monoclinic HfO2 in P21/c, C on O's site next to Sc on Hf's site, charge +1, spin 1, on the O site with 3 Hf at a mean 2.08 Å, about C1 symmetry, nucleus: O with 1 C at 1.32 Å, 1 Sc at 2.19 Å and 2 Hf at 2.32 to 2.76 Å, 1.32 Å from the atom with the most spin by HSE06 (remark: the ground state is unsure) => ¹⁷O isotropic hyperfine coupling constant -14.1 MHz, electron–nuclear dipolar coupling constant T for ¹⁷O (A∥ = A_iso + 2T) 11.3 MHz, ¹⁷O quadrupole coupling constant -6.20 MHz, ηQ 0.48, site spin magnetisation (Voronoi-cell integration) 0.268 electrons, atomic s spin population ρs (PAW sphere) 0.004 electrons
theta-Al2O3 in C2/m, Mg on Al's site next to Mg on Al's site, charge 0, spin 1, on the Al site with 6 O at a mean 1.93 Å and the Al site with 6 O at a mean 1.93 Å, about Ci symmetry, nucleus: O with 2 Al at 1.71 to 1.73 Å and 1 Mg at 1.96 Å, 2.85 Å from the atom with the most spin, mean of 2 alike by PBEsol on HSE06 geometries => ¹⁷O isotropic hyperfine coupling constant -1.81 MHz, electron–nuclear dipolar coupling constant T for ¹⁷O (A∥ = A_iso + 2T) -4.35 MHz, ¹⁷O quadrupole coupling constant 2.04 MHz, site spin magnetisation (Voronoi-cell integration) 0.060 electrons
monoclinic ZrO2 in P21/c, Pd on Zr's site, charge -3, spin 1/2, about C1 symmetry, nucleus: O with 2 Zr at 1.96 to 2.05 Å and 1 Pd at 2.16 Å, 2.16 Å from the atom with the most spin by r2SCAN on HSE06 geometries (remark: in a test radical the isotropic part was over 25% off the all-electron value) => ¹⁷O isotropic hyperfine coupling constant -55.8 MHz, electron–nuclear dipolar coupling constant T for ¹⁷O (A∥ = A_iso + 2T) -8.12 MHz